First-principles data

## organosilicate glass (SiCOH) with CH3/Si = 2/3 (Si$_{27}$C$_{18}$O$_{45}$H$_{54}$ model), one NO molecule, lowest-energy interstitial site of one cell, centre 2.84 Å from the nearest pristine host atom, shortest contact with the host N···H 2.65 Å, static configuration
r2SCAN+rVV10 results
remark: the glass is a bond-switching model; the search can miss sites where the gas takes an electron or reacts
maximum guest harmonic frequency in the frozen-host approximation: 1990 cm-1
2nd highest harmonic normal-mode frequency of the gas species with the glass network fixed: 100 cm-1
harmonic vibrational frequency of the guest's 3rd highest mode with the glass atoms frozen: 90 cm-1
4th highest harmonic frequency of the guest (host atoms fixed): 80 cm-1
5th highest harmonic frequency of the guest (host atoms fixed): 70 cm-1
6th highest harmonic frequency of the guest (host atoms fixed): 50 cm-1

## SiCO glass without hydrogen (carbon content 9 at.%, represented by Si$_{42}$C$_{10}$O$_{64}$), one NH3 molecule, lowest-energy interstitial site of one cell, centre 2.31 Å from the nearest pristine host atom, shortest contact with the host N···Si 2.00 Å, static configuration
r2SCAN+rVV10 results
remark: the glass is a bond-switching model; for the intact gas, which may also react with the glass
maximum guest harmonic frequency in the frozen-host approximation: 3530 cm-1
2nd highest harmonic normal-mode frequency of the gas species with the glass network fixed: 3490 cm-1
harmonic vibrational frequency of the guest's 3rd highest mode with the glass atoms frozen: 3390 cm-1
4th highest harmonic frequency of the guest (host atoms fixed): 1640 cm-1
5th highest harmonic frequency of the guest (host atoms fixed): 1610 cm-1
6th highest harmonic frequency of the guest (host atoms fixed): 1340 cm-1

## amorphous SiC:H dielectric whose H atomic fraction is 42% (represented by Si$_{40}$C$_{44}$H$_{60}$), one HF molecule, lowest-energy interstitial site of one cell, centre 2.38 Å from the nearest pristine host atom, shortest contact with the host H···C 1.79 Å, static configuration
r2SCAN+rVV10 results
remark: the glass is a bond-switching model
maximum guest harmonic frequency in the frozen-host approximation: 3130 cm-1
2nd highest harmonic normal-mode frequency of the gas species with the glass network fixed: 770 cm-1
harmonic vibrational frequency of the guest's 3rd highest mode with the glass atoms frozen: 720 cm-1
4th highest harmonic frequency of the guest (host atoms fixed): 210 cm-1
5th highest harmonic frequency of the guest (host atoms fixed): 120 cm-1
6th highest harmonic frequency of the guest (host atoms fixed): 80 cm-1

## P-doped amorphous SiO2 (PSG) with eight Si atoms for every P atom (simulation cell Si$_{32}$P$_{4}$O$_{74}$), one H2 molecule, lowest-energy interstitial site of one cell, centre 2.94 Å from the nearest pristine host atom, shortest contact with the host H···O 2.75 Å, static configuration
r2SCAN+rVV10 results
remark: the glass is a bond-switching model
maximum guest harmonic frequency in the frozen-host approximation: 4340 cm-1
2nd highest harmonic normal-mode frequency of the gas species with the glass network fixed: 400 cm-1
harmonic vibrational frequency of the guest's 3rd highest mode with the glass atoms frozen: 320 cm-1
4th highest harmonic frequency of the guest (host atoms fixed): 270 cm-1
5th highest harmonic frequency of the guest (host atoms fixed): 180 cm-1
6th highest harmonic frequency of the guest (host atoms fixed): 140 cm-1

## hydrogenated amorphous carbon (a-C:H) with 36% H (modelled as C96H54), one CH4 molecule, at one cell's lowest site, centred 2.25 Å from the nearest atom of the undisturbed glass, closest contact H to H 1.80 Å, at rest
r2SCAN+rVV10 results
remark: the glass is a bond-switching model
7th highest harmonic frequency of the guest (host atoms fixed): 1340 cm-1
8th highest harmonic frequency of the guest (host atoms fixed): 1310 cm-1
9th highest harmonic frequency of the guest (host atoms fixed): 1310 cm-1
10th highest harmonic frequency of the guest (host atoms fixed): 410 cm-1
11th highest harmonic frequency of the guest (host atoms fixed): 320 cm-1
12th highest harmonic frequency of the guest (host atoms fixed): 300 cm-1

## SiO$_{2}$ (amorphous, densified), one HF molecule, lowest-energy interstitial site of one cell, centre 2.58 Å from the nearest pristine host atom, shortest contact with the host H···O 1.66 Å, static configuration
r2SCAN+rVV10 results
remark: the glass is a bond-switching model
maximum guest harmonic frequency in the frozen-host approximation: 3500 cm-1
2nd highest harmonic normal-mode frequency of the gas species with the glass network fixed: 810 cm-1
harmonic vibrational frequency of the guest's 3rd highest mode with the glass atoms frozen: 640 cm-1
4th highest harmonic frequency of the guest (host atoms fixed): 200 cm-1
5th highest harmonic frequency of the guest (host atoms fixed): 100 cm-1
6th highest harmonic frequency of the guest (host atoms fixed): 90 cm-1

## amorphous TiO2, one H2 molecule, at one cell's lowest site, centred 2.57 Å from the nearest atom of the undisturbed glass, closest contact H to O 2.33 Å, at rest
r2SCAN+rVV10 results
remark: a learned potential made the glass
maximum guest harmonic frequency in the frozen-host approximation: 4380 cm-1
2nd highest harmonic normal-mode frequency of the gas species with the glass network fixed: 470 cm-1
harmonic vibrational frequency of the guest's 3rd highest mode with the glass atoms frozen: 410 cm-1
4th highest harmonic frequency of the guest (host atoms fixed): 350 cm-1
5th highest harmonic frequency of the guest (host atoms fixed): 260 cm-1
6th highest harmonic frequency of the guest (host atoms fixed): 140 cm-1

## borophosphosilicate glass (Si$_{28}$B$_{6}$P$_{4}$O$_{75}$, B:P:Si = 3:2:14), one CH4 molecule, at the limiting constriction of one cell, ringed by 7 Si, 1 B, 3 P and 11 O atoms, centre 2.22 Å from the nearest atom of the unperturbed matrix, nearest contact H–O at 2.15 Å, in the transition state
r2SCAN+rVV10 results
remark: the glass is a bond-switching model
7th highest harmonic frequency of the guest (host atoms fixed): 1350 cm-1
8th highest harmonic frequency of the guest (host atoms fixed): 1330 cm-1
9th highest harmonic frequency of the guest (host atoms fixed): 1310 cm-1
10th highest harmonic frequency of the guest (host atoms fixed): 410 cm-1
11th highest harmonic frequency of the guest (host atoms fixed): 400 cm-1
12th highest harmonic frequency of the guest (host atoms fixed): 350 cm-1

## hydrogenated amorphous silicon nitride (SiN:H) with 20% H (modelled as Si44N62H26), one N2 molecule, at one cell's lowest site, centred 2.9 Å from the nearest atom of the undisturbed glass, closest contact N to H 2.42 Å, at rest
r2SCAN+rVV10 results
remark: the glass is a bond-switching model; for the intact gas, which may also react with the glass
maximum guest harmonic frequency in the frozen-host approximation: 2490 cm-1
2nd highest harmonic normal-mode frequency of the gas species with the glass network fixed: 100 cm-1
harmonic vibrational frequency of the guest's 3rd highest mode with the glass atoms frozen: 90 cm-1
4th highest harmonic frequency of the guest (host atoms fixed): 80 cm-1
5th highest harmonic frequency of the guest (host atoms fixed): 40 cm-1
6th highest harmonic frequency of the guest (host atoms fixed): 40 cm-1

## OSG (SiCOH) with one methyl group per Si atom (modeled as Si$_{22}$C$_{22}$O$_{33}$H$_{66}$), one Ne atom, lowest-energy interstitial site of one cell, centre 2.54 Å from the nearest pristine host atom, shortest contact with the host Ne···H 2.61 Å, static configuration
r2SCAN+rVV10 results
remark: the glass is a bond-switching model
maximum guest harmonic frequency in the frozen-host approximation: 80 cm-1
2nd highest harmonic normal-mode frequency of the gas species with the glass network fixed: 60 cm-1
harmonic vibrational frequency of the guest's 3rd highest mode with the glass atoms frozen: 40 cm-1

## amorphous HfSiO4, one N2 molecule, at one cell's bottleneck, in a ring of 1 Hf, 5 Si and 6 O atoms, centred 1.87 Å from the nearest atom of the undisturbed glass, closest contact N to O 2.42 Å, at the transition state
r2SCAN+rVV10 results
remark: a learned potential made the glass
maximum guest harmonic frequency in the frozen-host approximation: 2470 cm-1
2nd highest harmonic normal-mode frequency of the gas species with the glass network fixed: 350 cm-1
harmonic vibrational frequency of the guest's 3rd highest mode with the glass atoms frozen: 300 cm-1
4th highest harmonic frequency of the guest (host atoms fixed): 190 cm-1
5th highest harmonic frequency of the guest (host atoms fixed): 160 cm-1

## amorphous SiOCN with 11% H (modelled as Si40O40N18C10H14), one Cl2 molecule, at one cell's lowest site, centred 2.9 Å from the nearest atom of the undisturbed glass, closest contact Cl to N 2.62 Å, at rest
r2SCAN+rVV10 results
remark: the glass is a bond-switching model; for the intact gas, which may also react with the glass
maximum guest harmonic frequency in the frozen-host approximation: 440 cm-1
2nd highest harmonic normal-mode frequency of the gas species with the glass network fixed: 140 cm-1
harmonic vibrational frequency of the guest's 3rd highest mode with the glass atoms frozen: 130 cm-1
4th highest harmonic frequency of the guest (host atoms fixed): 90 cm-1
5th highest harmonic frequency of the guest (host atoms fixed): 60 cm-1
6th highest harmonic frequency of the guest (host atoms fixed): 50 cm-1